First-principles data

When the reaction O-SiH2Me* + H2O → O-SiHMe(OH)* + H2 (co-reactant's ligand exchange; following O-H* + SiH3Me → O-SiH2Me* + H2; the grafted Si is bonded to one O of the surface) on amorphous SiO2 with 4.1 OH per nm² (1.45 nm² cell) is calculated with r2SCAN+rVV10 (remark: one patch of a glass that a learned potential made), the E_HOMO (slab, vs. vacuum, after reaction, any gas product removed) is -7.70 eV, the lowest unoccupied energy level of the product slab with respect to vacuum, without any gaseous by-product is -1.65 eV and the outward dipole moment change Δμ per cell after the reaction step, relative to the surface before it, excluding any gas-phase product is 0.28 e Å.